{"compound": "Ba₂AlS₄", "space_group": "#2", "system": "(001) surface plane, terminated by Ba over S", "method": "r2SCAN+rVV10", "height of occupied surface states above the valence-band maximum (VBM) [eV]": 0.26, "mean in-plane tensile surface stress [N/m]": 0.2}
{"compound": "MoTeO6", "space_group": "R-3", "system": "interstitial O, in equilibrium with the phases into which the crystal would decompose", "method": "r2SCAN with HSE06 band edges", "defect formation enthalpy with the Fermi energy at midgap [eV]": 1.96}
{"compound": "C₁₀H₈Cl₂N₂OPb", "space_group": "#5", "method": "r2SCAN+rVV10", "nearest-neighbour N–Pb distance [Å]": 2.64}
{"compound": "beta-Si₃N₄", "system": "Al–O defect pair (Al_Si–Oᵢ)", "method": "r2SCAN", "binding energy Eb (positive = bound) for (Al_Si–Oᵢ)⁰ from Al_Si⁰ + Oᵢ⁰ [eV]": 0.48, "binding energy Eb (positive = bound) for (Al_Si–Oᵢ)¹⁻ from Al_Si¹⁻ + Oᵢ⁰ [eV]": 0.40}
{"compound": "hcp Hf", "system": "Rh as a dilute alloying solute", "method": "r2SCAN", "remark": "it replaces Hf", "enthalpy of solution from the pure element [eV]": -0.29, "solution energy E_sol at solute saturation [eV]": 1.63, "relaxation volume ΔV_rel [Å³ per solute atom]": -11.6}
{"compound": "half-Heusler DyNiBi", "system": "N dopant on a Bi site (N_Bi), Δμ at the growth limit of lowest defect ΔHf", "method": "r2SCAN with HSE06 band edges", "defect formation enthalpy with the Fermi energy at midgap [eV]": 4.85}
{"compound": "Ti2GeSi", "space_group": "Amm2", "system": "(100) surface, ending in TiSi over TiGe and, on the other side, ending in TiGe over TiSi", "method": "r2SCAN", "average surface energy [J/m²]": 1.72, "isotropic part of the mean tensile surface stress [N/m]": 2.5}
{"compound": "RuPS", "space_group": "#14", "system": "(001) surface plane, terminated by P over S, from the bulk band edges", "method": "r2SCAN", "ionization energy [eV]": 5.57}
{"compound": "α-spodumene (LiAlSi₂O₆)", "system": "Ti dopant on an Al site (Ti_Al)", "method": "DD-RSH-CAM", "trap level Et − Ev (0/1+) [eV]": 4.50, "donor ionization energy (0/1+) [eV]": 5.47, "acceptor ionization energy (1−/0) [eV]": 7.70, "trap depth Ec − Et (1−/0) [eV]": 2.27, "trap level Et − Ev (3−/1−) [eV]": 9.57, "trap depth Ec − Et (3−/1−) [eV]": 0.40}
{"compound": "Pt6Si5", "space_group": "P21/m", "system": "neutral Si vacancy, site 2e at 0.68 0.25 0.72, Si-rich", "method": "r2SCAN", "remark": "ends as Pt on Si's site beside a vacancy of Pt", "energy of formation [eV]": 1.36}
{"compound": "Cu₂HfTe₂Se", "space_group": "#12", "system": "Te on the Se site (Te_Se), Δμ at the growth limit of lowest defect ΔHf", "method": "r2SCAN with HSE06 band edges", "defect formation energy of the 0 charge state for EF at the valence band edge [eV]": -0.01}
{"compound": "ZrCuSiAs", "space_group": "P4/nmm", "system": "dilute Ga solute", "method": "r2SCAN", "remark": "it replaces Si", "solution energy E_sol at solute saturation [eV]": 0.73, "relaxation volume ΔV_rel [Å³ per solute atom]": 1.5}
{"compound": "ZrSe₃", "space_group": "#11", "system": "S dopant on a Se site (S_Se), 2e site at (0.74, 0.25, 0.45), most favorable growth conditions for the defect", "method": "r2SCAN+rVV10 with HSE06 band edges", "defect formation enthalpy with the Fermi energy at midgap [eV]": 0.05}
{"compound": "Ge₂SiO₆", "space_group": "#15", "system": "F dopant on an O site (F_O), 8f site at (0.1, 0.17, 0.16), most favorable growth conditions for the defect", "method": "r2SCAN with HSE06 band edges", "defect formation enthalpy with the Fermi energy at midgap [eV]": 0.81}
{"compound": "Y₂N", "space_group": "#164", "method": "r2SCAN+rVV10", "layer exfoliation energy [meV/Å²]": 147.5, "E_exf [meV per atom]": 524, "Fermi-level DOS of the isolated layer [per eV per atom]": 0.66, "work function W of the 2D sheet [eV]": 3.78, "single-layer total magnetization [μB per formula unit]": 2.62}
{"compound": "Ga8SbAs7", "space_group": "F-43m", "system": "Sb on Ga's site, site 16e at 0.62 0.62 0.62, in the growth that favours it most", "method": "r2SCAN with HSE06 band edges", "remark": "further charges may be stable", "defect formation energy of the +2 charge state for EF at the valence band edge [eV]": 1.00, "defect formation energy of the +1 charge state for EF at the valence band edge [eV]": 1.33, "defect formation energy of the 0 charge state for EF at the valence band edge [eV]": 2.08}